At the transition-state theory on r2SCAN+rVV10 level, Mo(CO)6 adsorbed on a full inhibitor layer of butyltrihydroxysilane (bound by Si(nBu)(OH)3 + OH* → SiC4H11O3* + H2O; 3.6 per nm²), less one molecule per cell, on a-Al2O3 (7.2 OH/nm²) (in-plane cell area 1.11 nm², pressure of the gas 10 Pa) (remark: not checked against measurements; one patch of a glass that a learned potential made; the reference layer relaxed to a lower form; the slab has a lower form; with estimated vibrations) shows a log10 θ_eq of the intact molecule at 250 °C, neglecting reactions of -6.4.
At the transition-state theory on r2SCAN+rVV10 level, benzotriazole adsorbed on bare tungsten(110) (in-plane cell area 1.13 nm², pressure of the gas 10 Pa) shows a log10 θ_eq of the intact molecule at 250 °C, neglecting reactions of 0.0.